{"compound": "Fe adsorbed on free-standing single-layer 2H-MoS2", "method": "rev-vdW-DF2", "remark": "not checked against measurements", "binding energy of the free neutral atom to the sheet (positive if bound) [eV]": 2.29}
{"compound": "interstitial Pt inside the layer in free-standing monolayer 2H-WSe2", "method": "r²SCAN+rVV10", "remark": "the same atoms are lower as another defect; not checked against measurements", "binding energy of the free neutral atom to the sheet (positive if bound) [eV]": 1.69}